DFT results

compound & symmetry & theory & remark & bulk modulus [GPa] \\
\hline
TaNiGa & No. 189 & GGA-PBEsol & - & 207 \\
Ta$_3$VSn$_4$ & No. 38 & GGA-PBEsol & - & 109 \\
Ru$_3$Ni & No. 187 & PET-OMat-S (machine-learned potential) & - & 263 \\
Mg$_2$Cd$_2$Se$_3$S & No. 1 & GGA-PBEsol & - & 24 \\
Pd2Ga2Ge & P-3m1 & MACE-MPA-0 (machine-learned potential) & - & 95 \\
ordered In$_{0.5}$Ga$_{0.5}$Se & No. 160 & rVV10 & - & 29 \\
Pt$_3$S$_4$Se$_2$ & No. 156 & rVV10 & - & 52 \\
IrPtGeSi & No. 31 & PET-OMat-S (machine-learned potential) & - & 180 \\
SrCa$_4$CdS$_6$ & No. 12 & GGA-PBEsol & - & 62 \\
TiMoZn$_4$ & No. 123 & MACE-MPA-0 (machine-learned potential) & doubtful: it relaxed to a cell whose proportions differ from the given one's by over 8% & 129 \\
TcPd$_2$PtO$_6$ & No. 65 & PET-OMat-S (machine-learned potential) & - & 197 \\
In$_2$Ga$_2$Al$_2$Sb$_5$As & No. 1 & MACE-MPA-0 (machine-learned potential) & - & 47 \\